formula	system	method	remark	Tc character at the bottom of the conduction band [%]	E<sub>c</sub>(minority spin) − E<sub>c</sub>(majority spin) [eV]
MoTe<sub>2</sub> (2H polytype, P63/mmc) containing 5.4×10²⁰ Tc atoms per cm³ on 4.17% of its Mo lattice sites	bulk layered crystal, periodic neutral dopants, undoped r2SCAN+rVV10 lattice, site symmetry mm2, no SOC	TASK on r2SCAN+rVV10 geometries	not checked against measurements; another form is close in energy, and other methods may prefer it	7.9	0.045